In2O3 (amorphous), In atom (neighbours O at 2.09, 2.11, 2.17, 2.25, 2.30 and 2.37 Å; nearest metal In at 3.21 Å), defect-free, melt-quenched sample 5; LAK ΔSCF on r2SCAN geometries (remark: not checked against measurements; a learned potential made the glass); core-level In 3d binding-energy shift (relative to its element's mean in the defect-free film) -0.12 eV
GaN:Ca,Ti (8.33 and 8.33 cat%, respectively), layered hexagonal structure with the layers fixed flat, wz (0001) in-plane lattice, ε_∥ = -2%, 1 SQS, Ga40Ca4Ti4N48; GGA-PBEsol (remark: not checked against measurements); energy relative to the wurtzite film 534.7 meV per formula unit
beta-N4Si3, interstitial tantalum (Ta_i), μ_tot(q = +2) = 3 μB, μ_tot(q = +1) = 2 μB; r2SCAN meta-GGA (remark: such values missed their lab check); relaxation energy (charge +2, from the geometry of charge +1) 0.66 eV; Huang Rhys factor (charge +2, from the geometry of charge +1) 9.0; effective phonon energy (charge +2, along the +2/+1 configuration coordinate) 60 meV; relaxation energy (charge +1, from the geometry of charge +2) 0.59 eV; Huang Rhys factor (charge +1, from the geometry of charge +2) 8.5; effective phonon energy (charge +1, along the +2/+1 configuration coordinate) 56 meV
bare Ir(111) surface, ordered monolayer of the carboxylic acid C5H10O2 (R-COOH → RCOO* + ½ H2, R = butyl), Γ = 5.24 molecules nm⁻², 1/cell; optB88-vdW on rev-vdW-DF2 geometries (remark: this kind of calculation missed its lab check; such changes were mostly too negative; noisy by about 0.05 eV); change in work function on coating -2.27 eV
gas-phase reaction of RhCl(CO)2 with CH3C(O)OH to form Rh(CH3C(O)O)(CO)2 by proton transfer and HCl elimination; ωB97X-D3(BJ); Rh-O distance (new bond in the first product) 2.09 Å; Rh-O Mayer bond order (new bond in the first product) 0.86; Hirshfeld charge on the Rh in the first product 0.27 e; H-Cl distance (new bond in the second product) 1.28 Å; H-Cl Mayer bond order (new bond in the second product) 0.99
amorphous In-Ga-Zn oxide (In:Ga:Zn = 1:2:1), O atom (bonded to 1 In and 2 Zn at 1.87 to 1.99 Å), defect-free, quenched sample 8; r2SCAN meta-GGA (remark: such values missed their lab check; a learned potential made the glass); quadrupole coupling C_Q of ¹⁷O 5.72 MHz; field-gradient asymmetry η 0.52
an extra Cl atom in amorphous Ta50Si20N30, in one cell, at the most stable site, with nearby atoms Ta 2.54, Ta 2.60, N 2.72, Ta 2.77, Ta 2.87, N 2.88, Ta 2.88, N 2.92 Å away, without zero-point energy; RPBE on rescaled r2SCAN geometries (remark: not checked against measurements; a site's energy may be too low, if the glass itself settled; a most stable site has a host atom moved to another place, and a lower one may have been missed; a learned potential made the glass); solution energy at the most stable site (per atom, from Cl2 gas) 0.53 eV
gaseous SeMe(OtBu)⁻, doublet, anion of: (tert-butoxo)(methyl)selenium; ωB97X-D3(BJ); Hirshfeld charge on the Se atom -0.27 e; Hirshfeld charge on the methyl ligand -0.13 e; Hirshfeld charge on the tert-butoxo ligand -0.60 e; Hirshfeld spin population on the Se atom 0.60; Hirshfeld spin population on the methyl ligand 0.04; Hirshfeld spin population on the tert-butoxo ligand 0.36
amorphous In-Ga-Zn-O (In:Ga:Zn = 1:4:1), O atom (bonded to 1 In and 2 Ga; 2.70 Å from the defect) at an O vacancy (charge 0; the missing O was bonded to 1 In, 1 Ga and 1 Zn; nearest metals In at 2.3 Å, Zn at 2.3 Å, Ga at 2.6 Å, Ga at 2.6 Å and Zn at 3.2 Å); HSE06 on r2SCAN geometries (remark: such values missed their lab check; a learned potential made the glass; it may ionize in a larger cell; includes a lasting rearrangement of the glass); quadrupole coupling C_Q of ¹⁷O 5.00 MHz
HfO2 with an interfacial layer of SiO2 on Si0.75Ge0.25(001) strained to match silicon, Si atom (bonded to 1 F at 1.61 Å, 2 Ge at 2.34 to 2.35 Å and 1 Si at 2.42 Å; bonded to the added F; 0.7 Å into the Si0.75Ge0.25 from the Si0.75Ge0.25/SiO2 interface at the channel's lower face) at a Si dangling bond (backed by two Ge and one Si) with added F (charge 0; at the Si0.75Ge0.25/SiO2 interface at the channel's lower face) in a stack; HSE06 hybrid DFT (remark: one small model of the interface; the alloy is an ordered stand-in); intrinsic-atomic-orbital (IAO) charge of Si (ground state) 0.62 e
alpha-Al2O3 (space group R-3c), Hf on Al's site next to Mg on Al's site, charge -1, spin 1/2, about C3 symmetry, nucleus: Hf with 6 O at 2.05 to 2.14 Å, part of the defect and with the most spin; DD-PBE0 on HSE06 geometries; net spin on the atom (in its Voronoi cell) 0.633 electrons
non-crystalline In-Zn oxide of metal composition In:Zn = 2:1, Zn atom (bonded to 4 O; 3.32 Å from the defect) at an O vacancy holding one H (charge -1; as H on metal; the missing O was bonded to 3 In; nearest metals In at 1.7 Å, In at 1.9 Å, In at 2.2 Å, In at 3.3 Å and In at 3.7 Å); r2SCAN meta-GGA (remark: not checked against measurements; a learned potential made the glass; it may ionize in a larger cell; metals trap two of the electrons, and in HSE06 such forms are almost never as stable as charge +1; without the cell's charged background, about 0.2 eV higher per unit of positive charge; with the core hole its sign may differ); initial-state Zn 1s binding-energy shift (relative to its element's mean in the defect-free film) 0.28 eV; initial-state Zn 1s binding-energy shift (relative to the same atom without the defect) 0.16 eV
Ga adatom on free-standing 1H-phase MoS2 monolayer with three missing S columns about a single ring; RPBE on r2SCAN+rVV10 geometries (remark: the same calculation in r2SCAN+rVV10 missed its lab check); binding energy (at its deepest site, against the free atom, positive if bound) 2.63 eV; energy relative to the free atom (at the transition state for passing through) -1.44 eV; energy relative to an adatom on the pristine sheet (at its deepest site) -1.87 eV; energy relative to an adatom on the pristine sheet (at the transition state for passing through) -0.69 eV
interstitial Ag in OH-containing a-SiO2 at one OH group per six Si, mean over the most stable site of each cell; r2SCAN+rVV10 on r2SCAN geometries (remark: not checked against measurements; the glass is a bond-switching model; an electronic state is unsure; inside a band); transition level above valence band (+2/+1) -0.82 eV
H-doped anatase TiO2 (I41/amd) with 1.56% of the O sites substituted (9.1×10²⁰ cm⁻³), neutral dopants in a periodic supercell, undoped r2SCAN lattice parameters, without SOC; TASK on r2SCAN geometries (remark: not checked against measurements); band velocity relative to the undoped band's (corrected for the array's band folding, at the Fermi surface) 0.94; spectral weight kept by the unfolded band (at the Fermi surface) 96 %; share of the band on H (at the Fermi surface) 0.0 %; share of the band on the replaced atom before doping (at the Fermi surface) 0.0 %
rearranged form of amorphous HfO2 with F, then modified (added HF: 0.8 per nm²), recoil ejection of OH from the surface, kick along the outward normal to the group OH as a whole, which has 2 O-Hf bonds to the surface and whose O lies 2.52 Å below the highest atom, 1.19 nm² cell at 0 K; r2SCAN meta-GGA (remark: a learned potential made the glass); mean length of its O-Hf bonds to the surface (before the kick) 2.16 Å; O-H bond length within the group (before the kick) 0.97 Å; total Bader charge of the group (before the kick) -0.65 e; Bader charge of the kicked O (before the kick) -1.31 e; mean Bader charge of the Hf bonded to it (before the kick) 2.70 e
Nb(110) with subsurface interstitial N, 1.6 × 10¹⁴ N atoms/cm², most stable position in the 2.15–4.3 Å depth range; rev-vdW-DF2; height of N above the clean surface's top atoms -3.36 Å; distance from N to the nearest Nb 2.04 Å; Bader charge of N -1.63 e
non-crystalline Ga-Zn oxide of metal composition Ga:Zn = 1:2, Zn atom (bonded to 3 O and 1 H; to 4 O without the defect; 1.68 Å from the defect) at interstitial H (charge -1; as H on metal; nearest metals Zn at 1.6 Å, Zn at 1.7 Å, Ga at 2.5 Å, Zn at 2.9 Å and Zn at 2.9 Å); HSE06 on r2SCAN geometries (remark: such values missed their lab check; a learned potential made the glass; usually not the lowest form at this charge; includes a lasting rearrangement of the glass); quadrupole coupling C_Q of ⁶⁷Zn 19.6 MHz
h-BN (space group P63/mmc), B on N's site next to N on B's site, at the measured lattice, charge -1, spin 1/2, about C1 symmetry, nucleus: N with 3 B at 1.43 to 1.47 Å, 2.6 Å from the atom with the most spin; PBEsol on HSE06 geometries (remark: this charge is never the stable one); isotropic ¹⁴N hyperfine coupling a -3.27 MHz; axial ¹⁴N hyperfine coupling b (A∥ = a + 2b) -0.32 MHz; quadrupole coupling eQVzz/h of ¹⁴N -0.84 MHz; net spin on the atom (in its Voronoi cell) 0.003 electrons
Si (space group Fd-3m), interstitial Au at the Lomer edge dislocation, Burgers vector 1/2⟨110⟩, line along ⟨110⟩, glide plane (001), core structure: 5/7 ring, one defect per 15.4 Å of line; r2SCAN meta-GGA (remark: this method missed its lab check; the crystal between the cell's cores is strongly sheared); binding energy to the dislocation (positive if they attract, Fermi level 0.21 eV above the valence band) 1.86 eV; binding energy to the dislocation (positive if they attract, Fermi level 0.54 eV above the valence band) 2.15 eV
dissociation C2H2* → CHC* + H* on the mixed Ru/Si-terminated RuSi(110) surface (CsCl structure) precovered with 9.3 SiCl per nm², in-plane cell area 0.97 nm²; r2SCAN+rVV10//rev-vdW-DF2 (remark: the same calculation in rev-vdW-DF2 missed its lab check on clean surfaces' barriers; the surface itself rearranges; the layer rearranges into a lower form than its reference; the layer has a lower arrangement that the search missed); activation barrier from the adsorbed reactant 1.51 eV
AlH2(iPr-amd) adsorbed on Al/Cu-terminated θ-CuAl2(101), iPr-amd: N,N'-diisopropylacetamidinate; rev-vdW-DF2; zero-point energy change on adsorption -0.01 eV; net Bader charge on the adsorbate -0.18 e; work function change on adsorption (one adsorbate per 1.88 nm²) -0.93 eV; highest harmonic wavenumber of the adsorbate 3059 cm-1
Ga2O3 (amorphous), O atom (bonded to 3 Ga; 3.51 Å from the defect) at an O vacancy holding one H (charge +1; as H on metal; the missing O was bonded to 3 Ga; nearest metals Ga at 2.0 Å, Ga at 2.0 Å, Ga at 2.2 Å, Ga at 3.1 Å and Ga at 3.3 Å); HSE06 on r2SCAN geometries (remark: such values missed their lab check; a learned potential made the glass); quadrupole coupling C_Q of ¹⁷O 6.31 MHz
a-SiO2 (4.1 OH/nm²), reaction (O)2Al(OiPr)* + H2O → (O)2Al(OH)* + iPrOH (co-reactant's ligand exchange; following O-H* + AlMe2(OiPr) → O-AlMe(OiPr)* + CH4 and then O-H* + O-AlMe(OiPr)* → (O)2Al(OiPr)* + CH4; the grafted Al is bonded to two O, one OH and one Si of the surface), in-plane supercell area of 1.45 nm²; transition-state theory on RPBE//r2SCAN+rVV10 (remark: r2SCAN+rVV10 missed its lab check on barriers; one patch of a glass that a learned potential made; the products lie above the transition state); log10 of the rate constant of crossing the barrier in s⁻¹ (from the adsorbed state, 100 °C) 8.9; log10 of the rate constant of crossing the barrier in s⁻¹ (from the adsorbed state, 200 °C) 9.6; log10 of the rate constant of crossing the barrier in s⁻¹ (from the adsorbed state, 300 °C) 10.0; log10 of the rate constant of crossing the barrier in s⁻¹ (from the adsorbed state, 400 °C) 10.4
clean MgO(100) slab, surface Mg atom (bonded to 5 O, and to O of the adsorbate; level with the adsorbate-free surface's top heavy atom; one of 2 alike) beside intact adsorbed CoCp(CO)2, areal coverage of 0.71 per square nanometer; r2SCAN+rVV10; shortest bond length Mg-O 2.10 Å; longest bond length Mg-O 2.12 Å; bond length Mg-O (to the adsorbate) 2.46 Å
Ge(110) with a monolayer of H (one on each outermost Ge atom), etch step (*Ge)(*GeH)2GeCl + HF(g) → (*Ge)(*GeH)GeClF + *GeH2 (HF breaking the Ge-Ge chain bond), simulation cell of 1.36 nm²; RPBE//r2SCAN+rVV10 (remark: r2SCAN+rVV10 missed its lab check on barriers); activation barrier (from the adsorbed state) 2.49 eV; transition-state energy (relative to the separated reactants) 2.36 eV; reverse barrier 0.92 eV
the reaction HCHO* → HCO* + H* on Si-terminated Mo5Si3(110); optB88-vdW//rev-vdW-DF2 (remark: not checked against measurements); reaction energy (each species adsorbed separately) 0.30 eV
non-crystalline Ga-Zn oxide of metal composition Ga:Zn = 1:5, O atom (bonded to 2 Ga and 1 Zn at 1.83 to 2.01 Å), defect-free, melt-quenched sample 3; r2SCAN meta-GGA (remark: such values missed their lab check; a learned potential made the glass); quadrupole coupling C_Q of ¹⁷O 5.11 MHz; field-gradient asymmetry η 0.89
the aqueous cleavage of the Si-O bond of Si(OH)3-OSi(OH)3 (a cluster model of SiO2) by H3PO4, 6 further explicit waters, etchant at 1 mol/L, associative path; r2SCAN-D4/SMD//B3LYP-D4 (remark: this method missed its lab check; the change with temperature is unreliable); log10 of the Eyring rate per bond in s⁻¹ (80 °C, 1 mol/L of etchant) 3.0; log10 of the Eyring rate per bond in s⁻¹ (160 °C, 1 mol/L of etchant) 2.4
clean wz-ZnO(10-10) surface, C atom (in C2H6Ga; bonded to 3 H and Ga; one of 2 alike) of the adsorbed product of the step GaMe3 → GaMe2* + Me*, areal coverage of 0.75 per square nanometer; r2SCAN on r2SCAN+rVV10 geometries (remark: the product may have lower forms); Bader charge of C (ground state) -0.38 e; Bader charge of C (with the core hole, counting its charge) -1.24 e; adsorbate's gain of Bader electrons with the core hole (which overstates the charge transfer) 0.18; range of the initial-state C 1s shifts over the like atoms (highest less lowest) 0.28 eV
InGaZnO4 (amorphous), O atom (bonded to 1 In, 2 Ga and 1 Zn; 3.58 Å from the defect) at an O vacancy (charge +2; the missing O was bonded to 2 Ga and 1 Zn; nearest metals Zn at 2.1 Å, Ga at 2.4 Å, Zn at 2.9 Å, Ga at 2.9 Å and In at 3.1 Å); HSE06 on r2SCAN geometries (remark: such values missed their lab check; a learned potential made the glass); quadrupole coupling C_Q of ¹⁷O -2.21 MHz
reaction of Pt(CH3)2(CO)2 with CH3OH to form Pt(CH3O)(CH3)(CO)2 and CH4 in the gas phase; transition-state theory with Eckart tunneling on r2SCAN-D4//ωB97X-D3(BJ) (remark: the same calculation in ωB97M-V missed its lab check on rates); log10 of the rate constant in cm³ molecule⁻¹ s⁻¹ (100 °C, high-pressure limit) -33.4; log10 of the rate constant in cm³ molecule⁻¹ s⁻¹ (200 °C, high-pressure limit) -29.6; log10 of the rate constant in cm³ molecule⁻¹ s⁻¹ (300 °C, high-pressure limit) -27.0; log10 of the rate constant in cm³ molecule⁻¹ s⁻¹ (400 °C, high-pressure limit) -25.1